DFT results

Crystal & Space group & System & Theory & Remark & Result \\
\hline
diffusion of the interstitial H along the coincidence interface of C54 TiSi2(001) with bcc Ta(110) & - & matched at 6:15 surface cells, rotated by 10.7°, Ta strained by 1.6% and 0.2%, with a the shortest axis and c the longest & r2SCAN & this method missed its lab check; an idealized interface & migration energy along [110] 0.30 eV; in-plane diffusion barrier normal to [110] 0.30 eV; lowest-direction migration energy relative to bulk -0.09 eV; migration barrier in the easiest direction minus the bulk's, plus the segregation energy -1.03 eV \\
HfC & Fm-3m & Sn migration by the interstitial mechanism & optB86b-vdW on r2SCAN geometries & not checked against measurements & 3D migration barrier 3.70 eV; dissolution energy of Sn at the rate-limiting saddle point (reference: bulk tin) 13.56 eV; energy of the true interstitial relative to the lowest-energy configuration, in which it occupies a host site 2.18 eV; direct interstitial hopping barrier (no intermediate substitutional configuration) 1.51 eV \\
ruthenium monosilicide (RuSi) & Pm-3m & migration of the Na interstitial & r2SCAN & not checked against measurements & 3D migration barrier 3.23 eV; dissolution energy of Na at the rate-limiting saddle point (reference: bulk sodium) 10.69 eV \\
cubic zinc sulphide & - & vacancy-mediated Mg diffusion on the Zn sublattice, path: the lowest for long-range travel, charge -2 & HSE06 & not checked against measurements & Em 1.32 eV \\
trimolybdenum silicide (Mo3Si) & Pm-3n & Nb diffusing by the vacancy mechanism, replacing molybdenum, with a molybdenum-site vacancy as its partner & PBEsol on r2SCAN geometries & not checked against measurements; activation energies built on it missed their lab check & migration energy along [100] 3.33 eV; Em (3D), upper bound 3.43 eV; maximum saddle-point energy of the dopant-moving jumps, with the lowest dopant–vacancy pair as zero 0.73 eV \\
platinum dialuminide (PtAl2) & Fm-3m & Ni diffusing by the vacancy mechanism, replacing aluminum, with an aluminum-site vacancy as its partner & PBEsol on r2SCAN geometries & not checked against measurements; activation energies built on it missed their lab check & migration energy along [110] 1.19 eV; Em (3D), upper bound 1.20 eV; maximum saddle-point energy of the dopant-moving jumps, with the lowest dopant–vacancy pair as zero 1.19 eV \\
c-boron nitride & - & migration of the Cr interstitial, path: the lowest for long-range travel, charge 0 & HSE06 & not checked against measurements & Em 4.36 eV; migration volume (positive if pressure raises the barrier) 2.8 Å3; strain derivative of the migration barrier for biaxial strain in the (001) plane (tensile positive), minimum over orientations -289 meV/%; highest slope of migration energy vs. tensile biaxial strain in the (001) plane among hop orientations -20 meV/%; min. dE_m/dε over orientations (uniaxial stress ∥ [110], tensile ε > 0) -324 meV/%; (∂Em/∂ε)_max over orientations, uniaxial stress along [110], tension positive 304 meV/% \\
diffusion of the pair of substitutional P and a vacancy on Ni sites along the Σ9 (221)[1-10] symmetric tilt grain boundary in CsCl-type NiAl & - & - & RPBE & not checked against measurements; a lower path may exist & migration energy along [1-10] 1.82 eV \\
RuTi & Pm-3m & Y diffusing by the vacancy mechanism, replacing titanium, with a titanium-site vacancy as its partner & RPBE on r2SCAN geometries & not checked against measurements; an upper bound; activation energies built on it missed their lab check & 3D migration barrier 2.44 eV; maximum saddle-point energy of the dopant-moving jumps, with the lowest dopant–vacancy pair as zero 1.59 eV \\
aluminum (Al) & Fm-3m & Na diffusing by the vacancy mechanism, replacing aluminum, with an aluminum-site vacancy as its partner & optB86b-vdW on r2SCAN geometries & not checked against measurements & 3D migration barrier 0.52 eV; maximum saddle-point energy of the dopant-moving jumps, with the lowest dopant–vacancy pair as zero 0.20 eV; impurity–vacancy binding energy (positive if attractive) 0.03 eV \\
Al3Sc & Pm-3m & Y migration by the vacancy mechanism, starting from Y on Al's site and a vacancy of Al, whose lowest pair has Y moved to Sc's site & optB86b-vdW on r2SCAN geometries & not checked against measurements; activation energies built on it missed their lab check & 3D migration barrier 1.54 eV; maximum saddle-point energy of the dopant-moving jumps, with the lowest dopant–vacancy pair as zero 1.54 eV \\
zircon (ZrSiO4) & - & migration of the H interstitial, path: the lowest for long-range travel, charge -1 & r2SCAN & not checked against measurements & Em 0.38 eV; migration volume (positive if pressure raises the barrier) -0.7 Å3; strain derivative of the migration barrier for biaxial strain in the (001) plane (tensile positive) -11 meV/%; strain coefficient of the migration energy under uniaxial tension along [100] -5 meV/% \\
tetragonal germania & - & vacancy-mediated Sn diffusion on the Ge sublattice, path: the lowest for long-range travel along one line, charge -4 & PBEsol & not checked against measurements & Em 2.64 eV \\
NbN & P-6m2 & Os migration by the vacancy mechanism, on N's site, paired with a vacancy of N & optB86b-vdW on r2SCAN geometries & not checked against measurements; activation energies built on it missed their lab check & in-plane migration barrier, (001) plane 3.20 eV; Em (3D), upper bound 4.35 eV; maximum saddle-point energy of the dopant-moving jumps, with the lowest dopant–vacancy pair as zero 2.17 eV \\
diffusion of the pair of substitutional As and a vacancy on Si sites along the coincidence interface of C54 TiSi2(001) with Si-terminated 3C-SiC(111) & - & surface cells 3:7, twist θ = 10.7°, ε(SiC) = 1.6% and 1%, a < b < c & PBEsol & the same calculation in r2SCAN missed its lab check; an idealized interface & migration energy along [110] 1.80 eV; in-plane diffusion barrier normal to [110] 1.80 eV; lowest-direction migration energy relative to bulk 1.02 eV; migration barrier in the easiest direction minus the bulk's, plus the segregation energy -0.87 eV \\
RhSi & Pnma & Pd migration by the vacancy mechanism, on Si's site, paired with a vacancy of Si, axes b < a < c & r2SCAN & not checked against measurements; activation energies built on it missed their lab check & migration energy along [010] 0.65 eV; Em (3D), upper bound 1.88 eV; maximum saddle-point energy of the dopant-moving jumps, with the lowest dopant–vacancy pair as zero 0.07 eV \\